formula; system; method; remark; result
isolated slab with 4 metal-atom layers built from bulk ferroelectric Pca21 HfO2 in the (001) orientation; polar axis c, with 1 × (OH⁻ added on the positive face and H⁺ added on the negative face) per 26 Å² cell; one-shot HSE06 on r²SCAN+rVV10 orbitals and geometries; "not checked against measurements; sensitive to the arrangement of H; the k-mesh can miss a band edge"; "electron affinity from the bulk CBM at the positive polar surface 1.49 eV; χ (bulk CBM, P⁻ surface) 1.51 eV"
vacuum-separated ZrO2 (100) slab containing 6 cation planes and constructed from the antipolar orthorhombic structure (space group Pbca); indexed on a 10.1 × 5.3 × 5.1 Å cell, with 3 H2O taken up on each face per 27 Å² cell; HSE06 on r²SCAN+rVV10 geometries; "not checked against measurements; some molecules are loosely bound and turn easily; sensitive to the arrangement of H; the k-mesh can miss a band edge"; electron affinity from the bulk CBM, averaged over both surfaces 1.82 eV
isolated slab with 6 metal-atom layers built from bulk ferroelectric Pca21 Hf0.5Zr0.5O2 in the (010) orientation; polar axis c, Hf and Zr in alternate planes, at -3% biaxial strain, bare; r²SCAN+rVV10; "not checked against measurements; the k-mesh can miss a band edge"; electron affinity from the bulk CBM, averaged over both surfaces 3.32 eV